Computed values

r²SCAN molecular dynamics run on W(110) loaded with 7.1 Cl per nm², starting from the bare surface, one impact of a neutral 25 eV Ar atom, incident along the normal, aimed at a point 0.1 Å from the highest atom, which is Cl, on a line that passes 0.08 Å from Cl 1.9 Å above the top and 1.30 Å from W 0.1 Å below the top, slab at 0 K, depths below the host's highest atom, negative above it (remark: one trajectory, not a mean) finished: increase in potential energy at t = 1.2 fs = -0.01 eV, increase in potential energy at t = 7.1 fs = 0.09 eV, increase in potential energy at t = 13.1 fs = 1.20 eV, increase in potential energy at t = 19.4 fs = 7.26 eV, increase in potential energy at t = 24.2 fs = 12.53 eV, increase in potential energy at t = 36 fs = 13.88 eV
r²SCAN molecular dynamics run on reconstructed F-terminated a-Al2O3 surface, one impact of a neutral 15 eV Ar atom, perpendicular impact on a slab at 0 K, lateral offsets of 1.32 Å from F lying 0.7 Å above the uppermost host atom and 1.45 Å from Al lying 0.5 Å below it, depth positive below that atom (remark: one trajectory, not a mean; a learned potential made the glass) finished: increase in potential energy at t = 1.3 fs = -0.02 eV, increase in potential energy at t = 8.9 fs = 0.09 eV, increase in potential energy at t = 16.7 fs = 1.00 eV, increase in potential energy at t = 24.9 fs = 2.85 eV, increase in potential energy at t = 34.3 fs = 1.91 eV, increase in potential energy at t = 44.7 fs = 4.86 eV
r²SCAN molecular dynamics run on monoclinic HfO2(-111), initially bare, with O replaced by 2 Br at 3.1 per nm², recoil ejection of HfBr2 from the surface, 30.62 eV recoil along the outward surface normal applied to HfBr2 as a unit, bridging ligands included, 4 Hf-O and 3 Br-Hf surface bonds, Hf 2.50 Å beneath the topmost atom, 1.31 nm² supercell, T = 0 K, single MD trajectory finished: increase in potential energy at t = 114 fs = 16.70 eV, increase in potential energy at t = 137.74 fs = 15.90 eV, increase in potential energy at t = 168.04 fs = 17.44 eV, increase in potential energy at t = 197.65 fs = 15.99 eV, increase in potential energy at t = 233.07 fs = 16.60 eV, increase in potential energy at t = 271.27 fs = 17.52 eV
r²SCAN molecular dynamics run on reconstructed OH-terminated amorphous InGaZnO4 surface with 0.9 HCl/nm² added, recoil ejection of Cl from the surface, PKA: outermost Cl with 1 Cl–In bond to the surface, E_PKA = 4.817 eV, direction: outward normal, cell: 1.16 nm², temperature: 0 K, one trajectory (remark: a learned potential made the glass) finished: increase in potential energy at t = 10.3 fs = 0.53 eV, increase in potential energy at t = 22.3 fs = 1.38 eV, increase in potential energy at t = 34.3 fs = 2.02 eV, increase in potential energy at t = 47.8 fs = 2.55 eV, increase in potential energy at t = 62.8 fs = 2.92 eV
r²SCAN molecular dynamics run on bare Al(100) surface, one impact of a neutral 50 eV Ar atom, arriving at 90° to the surface plane, directed at a point 0.1 Å from the highest aluminum atom, line of approach 0.10 Å from top Al and 1.90 Å from Al 2.1 Å down from the top, target at 0 K, depths beneath the host's outermost atom, negative toward the vacuum (remark: one trajectory, not a mean) finished: increase in potential energy at t = 31.5 fs = 10.56 eV, increase in potential energy at t = 61 fs = 25.17 eV, increase in potential energy at t = 146.3 fs = 13.37 eV, increase in potential energy at t = 196.9 fs = 7.74 eV, increase in potential energy at t = 215.8 fs = 7.23 eV, increase in potential energy at t = 253.5 fs = 5.61 eV
r²SCAN molecular dynamics run on clean Cu(111) + 4.6 N/nm², recoil ejection of CuN from the surface, whole CuN group kicked away from the surface along its normal, ligands shared with neighbours included, 8 Cu-Cu, 1 Cu-N and 3 N-Cu surface bonds, Cu 0.27 Å below the topmost atom, 0.66 nm² slab cell at 0 K, single trajectory, 8.228 eV recoil finished: increase in potential energy at t = 12.98 fs = 0.88 eV, increase in potential energy at t = 25.29 fs = 2.04 eV, increase in potential energy at t = 40.85 fs = 2.91 eV, increase in potential energy at t = 61.94 fs = 4.43 eV, increase in potential energy at t = 87.2 fs = 5.86 eV, increase in potential energy at t = 118.08 fs = 6.15 eV
r²SCAN molecular dynamics run on Si(100)-(2×1), with one Cl on each dimer atom, one impact of a neutral 25 eV Kr atom, incident along the normal, aimed at a point 0.1 Å from the highest Si atom, on a line that passes 0.75 Å from Cl 1.9 Å above the top and 0.10 Å from Si at the top, slab at 0 K, depths below the host's highest atom, negative above it (remark: one trajectory, not a mean) finished: increase in potential energy at t = 56.4 fs = 3.06 eV, increase in potential energy at t = 73.4 fs = 6.64 eV, increase in potential energy at t = 122.7 fs = 15.20 eV, increase in potential energy at t = 248.4 fs = 15.75 eV, increase in potential energy at t = 371.4 fs = 13.36 eV, increase in potential energy at t = 449.4 fs = 13.76 eV
r²SCAN molecular dynamics run on two-dimensional WS2 monolayer, one impact of a neutral 5 eV H atom, along the surface normal, projectile path 0.49 Å from S at the top and 1.42 Å from W 1.6 Å down from the top, 0 K slab, depths from the highest atom of the host, negative above it (remark: one trajectory, not a mean) finished: increase in potential energy at t = 0.3 fs = -0.03 eV, increase in potential energy at t = 2.3 fs = -0.04 eV, increase in potential energy at t = 4.3 fs = -0.04 eV, increase in potential energy at t = 6.4 fs = 0.60 eV, increase in potential energy at t = 7.8 fs = 3.53 eV, increase in potential energy at t = 9.2 fs = 0.31 eV
r²SCAN molecular dynamics run on bare InP(110), recoil ejection of P from the surface, kick 50° from the outward normal at a random open azimuth to the P atom, which has 3 P-In bonds to the surface and lies 0.01 Å below the highest atom, 1.47 nm² cell at 0 K, one trajectory after a recoil of 6.967 eV finished: increase in potential energy at t = 127.93 fs = 5.06 eV
r²SCAN molecular dynamics run on bare Ru(10-10) surface, recoil ejection of Ru from the surface, outermost Ru atom (8 Ru–Ru bonds to the surface) given a recoil energy of 8.388 eV along the outward normal, 0.92 nm² cell, 0 K, single trajectory finished: increase in potential energy at t = 150.46 fs = 7.40 eV, increase in potential energy at t = 198.46 fs = 7.47 eV
r²SCAN molecular dynamics run on rearranged form of fluorinated wurtzite ZnO(10-10), with F, recoil ejection of O from the surface, kick along the outward normal to the O atom, which has 3 O-Zn bonds to the surface and lies 1.73 Å below the highest atom, 1.34 nm² cell at 0 K, one trajectory after a recoil of 7.284 eV finished: increase in potential energy at t = 91 fs = 6.57 eV
r²SCAN molecular dynamics run on 2×1 reconstructed Si0.5Ge0.5(100) surface, each dimer atom bearing one H, with F substituted for H at a density of 4.9 per square nanometre, recoil ejection of Ge from the surface, kick along the outward normal to the Ge atom, which has 2 Ge-Si and 1 Ge-Ge bonds to the surface and lies 2.62 Å below the highest atom, 1.22 nm² cell at 0 K, one trajectory after a recoil of 7.486 eV finished: increase in potential energy at t = 11.8 fs = 0.66 eV, increase in potential energy at t = 23.8 fs = 1.97 eV, increase in potential energy at t = 38.8 fs = 3.49 eV, increase in potential energy at t = 56.8 fs = 4.66 eV, increase in potential energy at t = 79.3 fs = 5.24 eV, increase in potential energy at t = 104.8 fs = 5.56 eV